Computed values

ordered CaSe0.5Te0.5 (R3m, No. 160); HSE; calculated Eg (direct) 3.376 eV
BiMoN3 (Pmc21, No. 26); HSE; calculated Eg (direct) 1.692 eV